DFT results

Task: estimate the DFT (PBEsol) result for BaIn<sub>2</sub>Ga<sub>2</sub> (#139).
Answer: net magnetization 0.00 μB per atom

Task: estimate the r2SCAN+rVV10 result for lizardite Mg<sub>3</sub>Si<sub>2</sub>O<sub>5</sub>(OH)<sub>4</sub> (#185).
Answer: net magnetization 0.00 μB per atom

Q: What does r2SCAN meta-GGA give for Zr<sub>3</sub>Co (#63)?
A: The net magnetization is 0.00 μB per atom.

Task: estimate the r2SCAN meta-GGA result for GaRh3O6 (R3).
Answer: net magnetization 0.00 μB per atom

Task: estimate the r2SCAN+rVV10 result for Rb<sub>2</sub>LuInF<sub>6</sub> (#225).
Answer: net magnetization 0.00 μB per atom

Task: estimate the r2SCAN+rVV10 result for LiSr<sub>2</sub>AgH<sub>6</sub> (#225).
Answer: net magnetization 0.00 μB per atom

Task: estimate the HSE06 hybrid DFT result for NaBaP (P-62m).
Answer: net magnetization 0.00 μB per atom

Q: What does optB86b-vdW give for K<sub>2</sub>ZnI<sub>2</sub>F<sub>2</sub> (#139)?
A: The net magnetization is 0.00 μB per atom.

Task: estimate the r2SCAN+rVV10 result for Rb<sub>2</sub>BiInBr<sub>6</sub> (#87).
Answer: net magnetization 0.00 μB per atom

Q: What does r2SCAN meta-GGA give for TiO (#225)?
A: The net magnetization is 0.00 μB per atom.

Task: estimate the rev-vdW-DF2 result for ThSbTe (Immm).
Answer: net magnetization 0.00 μB per atom

Task: estimate the r2SCAN+rVV10 result for ErOAt (#129) (remark: 4f moments left out).
Answer: net magnetization 0.00 μB per atom

Task: estimate the r2SCAN meta-GGA result for CaAgPb (#187).
Answer: net magnetization 0.00 μB per atom

Q: What does r2SCAN+rVV10 give for AcTe<sub>2</sub>F (#38)?
A: The net magnetization is 0.00 μB per atom.

Q: What does r2SCAN meta-GGA give for Rb<sub>2</sub>K<sub>5</sub>ZnSn (#187)?
A: The net magnetization is 0.00 μB per atom.

Task: estimate the DFT (PBEsol) result for Cs<sub>2</sub>Na<sub>3</sub>(CN<sub>2</sub>)<sub>2</sub>(N<sub>3</sub>) (#42).
Answer: net magnetization 0.00 μB per atom

Task: estimate the DFT (PBEsol) result for CsLaZr2O6 (Pmc21).
Answer: net magnetization 0.00 μB per atom

Q: What does r2SCAN meta-GGA give for beta-NaFeO2-type CdGeN<sub>2</sub>?
A: The net magnetization is 0.00 μB per atom.

Q: What does r2SCAN meta-GGA give for Li<sub>2</sub>ThCd (#225)?
A: The net magnetization is 0.00 μB per atom.

Task: estimate the r2SCAN meta-GGA result for CaPbHgO4 (P2/m).
Answer: net magnetization 0.00 μB per atom

Q: What does r2SCAN meta-GGA give for CaLuReO<sub>6</sub> (#3)?
A: The net magnetization is 0.00 μB per atom.

Q: What does r2SCAN meta-GGA give for LiLuCo<sub>2</sub>B<sub>8</sub> (#38)?
A: The net magnetization is 0.00 μB per atom.

Q: What does r2SCAN+rVV10 give for LaIn<sub>2</sub>I<sub>5</sub> (#11)?
A: The net magnetization is 0.00 μB per atom.

Task: estimate the r2SCAN meta-GGA result for Li<sub>3</sub>PbSn<sub>2</sub> (#123).
Answer: net magnetization 0.00 μB per atom

Q: What does r2SCAN+D3 give for BaGa3SCl3 (Pm-3m)?
A: The net magnetization is 0.00 μB per atom.

Task: estimate the r2SCAN+rVV10 result for TbOBr (R-3m) (remark: 4f moments left out).
Answer: net magnetization 0.00 μB per atom

Task: estimate the DFT (PBEsol) result for ZrCdIn<sub>2</sub> (#123).
Answer: net magnetization 0.00 μB per atom

Task: estimate the r2SCAN+rVV10 result for TaWO<sub>5</sub>I (#8).
Answer: net magnetization 0.00 μB per atom

Task: estimate the r2SCAN+D4 result for Zr3Te4 (Pm).
Answer: net magnetization 0.00 μB per atom

Task: estimate the r2SCAN meta-GGA result for TaMo (P4/nmm).
Answer: net magnetization 0.00 μB per atom

Q: What does r2SCAN meta-GGA give for hexagonal Li<sub>3</sub>P (#194)?
A: The net magnetization is 0.00 μB per atom.

Task: estimate the r2SCAN meta-GGA result for LaCoH<sub>3</sub> (#221).
Answer: net magnetization 0.00 μB per atom